| Formula | Functional | Remark | Thermodynamic threshold (T = 0 K) [eV] |
|---|---|---|---|
| gas-phase dissociative electron attachment e⁻ + Ti(OMe)4(NHMe2) → Ti(OMe)3(NHMe2) + OCH3⁻ | r²SCAN-D4//ωB97X-D3(BJ) | not checked against measurements | 2.64 |